Calculated properties

[PBEsol] MoFeAl₆ (C2/m, No. 12), +1.2% isotropic strain within the (100) plane: N(E) within ~0.2 eV of EF = 0.537 states/eV per atom, ΔE vs. the undeformed cell = 3.485 meV per atom, mean in-plane stress (negative in compression) = 3.308 GPa
[PBE] MgZnTe₂ (P3m1, No. 156): atomic volume = 31.9 Å3/atom
[rigid-ion Morse (force field)] MgZnO₂ (P3m1, No. 156): atomic volume = 11.8 Å3/atom
[PBEsol] Li₂Ag₃ (I4/mmm, No. 139), +2.4% isotropic strain within the (001) plane: atomic volume = 15.8 Å3/atom
[PBE] Ge3S5Se, sheet, on the lattice of Sn3S5Se: average distance from each atom to its closest neighbor = 2.509 angstrom, vertical height h between the lowest and highest atoms = 2.829 angstrom, average of the 6 shortest interatomic distances from the Ge site = 2.537 angstrom
[PBE] sodium orthostannate (P1̄, No. 2), uniaxially strained by +1% along [001] (remark: doubtful): direction-averaged hole mass mh (harmonic mean) = 7.569 m_0
[LDA] 1T-molybdenum ditelluride: N(E) within ~0.2 eV of EF = 0.390 states/eV per atom
[LDA] vanadium mononitride (Fm3̄m, No. 225), using the NbN cell parameters: magnetization M = 0.26 μ_B/atom
[HSE06] Ag₄HfSe₂S₂ (P4̄2₁m, No. 113): calculated Eg^dir = 2.380 eV
[vdW-DF2] Ti4ZnGeC2 (P-6m2): E_form = -0.68 eV atom⁻¹
[PET-OMat-S (machine-learned potential)] CrFeNi₂P₂ (P6̄2m, No. 189), +1.5% isotropic strain within the (0001) plane: atomic volume = 11.4 Å3/atom
[PBEsol] Co2Pt5NiSi8 (Cm), +1% uniaxial strain along [100]: a = 11.86 angstrom, unit cell dimension b = 6.880 angstrom, lattice constant c = 5.348 angstrom, crystal density = 10.48 g cm⁻³, average distance from each atom to its closest neighbor = 2.322 angstrom, shortest Ni nearest-neighbour distance = 2.345 angstrom